Calculated properties

Q: What does HSE03 give for a Cd dopant on an In site (site 1 of 2) in BInP2 (P3m1, trigonal) (1 out of 8)?
A: The density of states within about 0.4 eV of the Fermi energy is 0.098 states/eV per atom.